First-principles data

Compound & System & Theory & Shortest adsorbate–surface Cl–Mo distance (Cl of the adsorbate, Mo of the surface) [Å] & Height of the precursor's Mo relative to the undisturbed layer's topmost non-H atom [Å] & Adsorbate net charge from Bader analysis [e] \\
\hline
bare Mo(110) & MoCl5 adsorbed on a full inhibitor layer of benzoic acid (bound by PhCOOH → C7H5O2* + ½ H2; 2.0 per nm²), 1.54 nm² cell & r2SCAN+rVV10 & 2.50 & 2.9 & -0.76 \\